Computed values

Formula & Symmetry & System & Method & Remark & Result \\
\hline
3C-SiC & F-43m & Rh on Si's site, net spin 0 μB at charge +1 and 1 μB at charge 0 & HSE06 + one-dimensional multiphonon theory & other routes probably dominate; such values missed their lab check badly, and real capture can be far faster & direct nonradiative multiphonon hole capture cross section at room temperature, initial charge state 0 3.4e-23 cm²; direct nonradiative multiphonon hole capture cross section at T = 150 K, initial charge state 0 2.4e-23 cm²; direct nonradiative multiphonon hole capture cross section at T = 450 K, initial charge state 0 8.5e-23 cm²; hole trapping coefficient at room temperature via direct multiphonon emission, trap charge state 0 prior to capture 3e-16 cm³/s; activation energy of the hole capture cross section near 300 K for charge state 0 0.04 eV \\
monoclinic HfO2 & P21/c & Ti on Hf's site next to interstitial N, net spin 1 μB at charge -2 and 0 μB at charge -3, in a metastable form at charge -2 & HSE06 + one-dimensional multiphonon theory & one charge is never the lowest (negative U); the same atoms are lower as another defect; the host also self-traps holes; from an extrapolated curve; other routes probably dominate; such values missed their lab check badly, and real capture can be far faster & direct nonradiative multiphonon hole capture cross section at room temperature, initial charge state -3 3.1e-16 cm²; direct nonradiative multiphonon hole capture cross section at T = 150 K, initial charge state -3 1.3e-16 cm²; direct nonradiative multiphonon hole capture cross section at T = 450 K, initial charge state -3 6.9e-16 cm²; hole trapping coefficient at room temperature via direct multiphonon emission, trap charge state -3 prior to capture 2.1e-09 cm³/s; activation energy of the hole capture cross section near 300 K for charge state -3 0.05 eV \\
ordered Hf0.5Zr0.5O2 & Pc & Y on the Zr site next to a H interstitial (Y_Zr–H_i), spin magnetic moments of 1 and 0 μB in charge states -1 and -2, respectively, metastable in charge state -1 & r²SCAN + one-dimensional multiphonon theory with HSE06 coupling & one charge is never the lowest (negative U); from an extrapolated curve; such values missed their lab check badly, and real capture can be far faster & electron capture cross-section σn at room temperature via direct multiphonon emission, defect charge q = -1 before capture 6.1e-18 cm² \\